PBEsol+DMFT run on Sr2Rh2Ni [Immm] finished: maximum PM-phase persistent d-shell moment = 0.299 μB, instantaneous d-shell moment (maximum over sites) = 1.084 μB, quasiparticle mass enhancement = 1.520
DFT (r2SCAN) run on IrMn7 [Fm-3m], -0.5% uniaxial strain along [001] finished: total magnetic moment per atom = 3.47 μB/atom